r2SCAN gives Ti$_{3}$W (Fm$\bar{3}$m) a largest atomic moment of 0.98 μB, a magnetisation of 0.38 T, a size of the spin polarisation at Fermi level of 16 % and a lead of parallel spins over the best other order of 35 meV per magnetic atom.
r2SCAN predicts that GdBiFe$_{2}$O$_{6}$ (Pmn2$_{1}$) (remark: the magnetic order is undecided) has a largest atomic moment of 6.86 μB, a magnetisation of 0.00 T and a lead of parallel spins over the best other order of -186 meV per magnetic atom.
r²SCANh predicts that NbVO$_{4}$ (P2$_{1}$2$_{1}$2) has a largest atomic moment of 1.51 μB, a magnetisation of 0.00 T and a lead of parallel spins over the best other order of -1 meV per magnetic atom.
r²SCAN+U gives Cr$_{2}$TiO$_{5}$ (C2/c) a largest atomic moment of 2.36 μB, a magnetisation of 0.00 T and a lead of parallel spins over the best other order of -23 meV per magnetic atom.
r2SCAN predicts that NiMoN$_{2}$ (P6$_{3}$/mmc) has a largest atomic moment of 1.47 μB and a lead of parallel spins over the best other order of -49 meV per magnetic atom.
r2SCAN gives SrLa$_{3}$Mn$_{4}$Sn$_{4}$ (Pm) a largest atomic moment of 4.19 μB, a magnetisation of 0.00 T, a size of the spin polarisation at Fermi level of 15 % and a lead of parallel spins over the best other order of -27 meV per magnetic atom.
r²SCAN+U predicts that copper(II) oxide (CuO) (P2$_{1}$/c) has a largest atomic moment of 0.64 μB, a magnetisation of 0.00 T and a lead of parallel spins over the best other order of -70 meV per magnetic atom. Experimentally, CuO (C2/c) has an ordered moment of 0.65 μB (for Cu).
r²SCAN+U predicts that Ni$_{4}$MnO$_{5}$ (R$\bar{3}$m) has a largest atomic moment of 4.18 μB, a magnetisation of 0.00 T and a lead of parallel spins over the best other order of -105 meV per magnetic atom.
r2SCAN predicts that Ni6Fe3S8 (R-3m) has a largest atomic moment of 3.09 μB, a magnetisation of 0.00 T and a size of the spin polarisation at Fermi level of 0.00 %.
r2SCAN predicts that Li2Ni3SiO6 (C2/m) has a largest atomic moment of 1.60 μB, a magnetisation of 0.00 T and a lead of parallel spins over the best other order of -64.8 meV per magnetic atom.
r²SCAN+U predicts that Tl$_{3}$MnO$_{3}$ (P$\bar{1}$) has a largest atomic moment of 3.20 μB, a magnetisation of 0.00 T and a lead of parallel spins over the best other order of -11 meV per magnetic atom.
r²SCAN+U predicts that Na$_{2}$V$_{3}$O$_{7}$ (P$\bar{3}$1c) (remark: the magnetic order is undecided) has a largest atomic moment of 0.73 μB, a magnetisation of 0.22 T and a lead of parallel spins over the best other order of 0.0 meV per magnetic atom.